First-principles data

Compound & Space group & Case & Method & Remark & Result \\
\hline
gas-phase dissociation ZnCl2(NCMe)⁻ (in loosely held pieces) → ZnCl(NCMe)⁻ (as loosely held pieces) + Cl & - & NCMe: acetonitrile & ωB97M-V//ωB97X-D3(BJ) & not checked against measurements & 0 K dissociation energy 3.37 eV \\
elementary step CH3C(CH)C(CH3)CHO* + O* → CH3C(C)C(CH3)CHO* + OH* on Ru(10-15) & - & - & r2SCAN+rVV10//rev-vdW-DF2 & the same calculation in rev-vdW-DF2 missed its lab check & activation barrier with respect to the separately adsorbed reactants 1.27 eV \\
gas-phase reaction [CaEt2]2 → 2 CaEt2 & - & - & a collision-limit estimate on r2SCAN-D4//PBE0-D3(BJ) & not checked against measurements & log10 of an upper bound on the high-pressure rate constant in s⁻¹ at 200 °C -6.9; log10 of an upper bound on the high-pressure rate constant in s⁻¹ at 300 °C -2.3; log10 of an upper bound on the high-pressure rate constant in s⁻¹ at 400 °C 0.9 \\
quartz (silicon(IV) oxide) & No. 154 & chromium interstitial, most stable configuration on the diffusion path & DFT (PBEsol) & a rival form or path lies close; the supercell may bias an open shell's anisotropy; not checked against measurements & algebraically smallest eigenvalue of Pij, the elastic dipole tensor, in the 0 charge state (positive if the crystal expands) -1.0 eV; middle principal value of the elastic dipole tensor Pij at q = 0 (positive = expands the crystal) 1.5 eV; maximum eigenvalue of the elastic dipole tensor Pij for q = 0 (positive = expansive) 14.8 eV \\
decomposition of surface-bound CHC to surface-bound C2 and hydrogen adatom on Rh(111) & - & - & r2SCAN+rVV10//rev-vdW-DF2 & the same calculation in rev-vdW-DF2 missed its lab check; the slab's lower magnetic state isn't used & activation barrier relative to the adsorbed reactant 1.31 eV \\
α-GeSe & Pnma & Cl on Se's site, with the pure elements as reservoirs & hybrid DFT (HSE06) & not checked against measurements & formation energy ΔEf with the Fermi level at the center of the bandgap 0.05 eV; defect charge state q (EF at midgap) 1 e; E_f(q = +1, EF = E_VBM) -0.63 eV; E_f(q = -1, EF = E_VBM) 1.86 eV \\
β-Si3N4(0001) with 6.0 Si-H and 6.0 NH per nm² & - & reaction N-H* + HfCl4 → N-HfCl3* + HCl, 1.50 nm² cell, gas at 10 Pa & transition-state theory on optB88-vdW//r2SCAN+rVV10 & r2SCAN+rVV10 missed its lab check on sticking probabilities; a lower path may exist; with estimated vibrations & log₁₀ of the net reaction rate per surface site (s⁻¹) at 150 °C, side reactions ignored -19.5; log₁₀ of the net reaction rate per surface site (s⁻¹) at 250 °C, side reactions ignored -16.0; log₁₀ of the net reaction rate per surface site (s⁻¹) at 350 °C, side reactions ignored -13.6; log₁₀ of the net reaction rate per surface site (s⁻¹) at 450 °C, side reactions ignored -11.8 \\
gaseous BO2⁻ & - & singlet, anion of: boron dioxide & ωB97X-D3(BJ) & - & ZPVE 0.267 eV \\
gaseous MgCp & - & name: (cyclopentadienyl)magnesium & CCSD(T)//ωB97X-D3(BJ) & not checked against measurements & vertical ionization energy 6.76 eV; AIE 6.58 eV; vertical electron affinity (VEA) 0.80 eV; electron affinity (adiabatic) 0.95 eV; vertical detachment energy of the anion 1.85 eV \\
the gas-phase dissociative electron attachment e⁻ + GeCl4(NHMe2) → GeCl4⁻ + HNMe2 & - & - & r2SCAN-D4//ωB97X-D3(BJ) & not checked against measurements & Eth (thermochemical, 0 K) -1.72 eV \\
boron nitride & No. 216 & B-site Ge at the (111) ISF, defect charge of +1 & HSE06 on r2SCAN geometries & not checked against measurements & dopant segregation energy at the site closest to the fault plane, taken from the side of the polar fault with the lower dopant energy, negative values meaning segregation is favored -0.233 eV \\
the reaction Ta(CH3C(CH2)(CH3)N)(N(CH3)2)3* → Ta(N(CH3)2)3* + CH3C(CH2)(CH3)N* on Si-terminated TaSi2(10-12) & - & - & r2SCAN+rVV10//rev-vdW-DF2 & the same calculation in rev-vdW-DF2 missed its lab check; the barrier may be far too high, as the path may not begin at the reactant's lowest pose & activation barrier relative to the adsorbed reactant 2.21 eV \\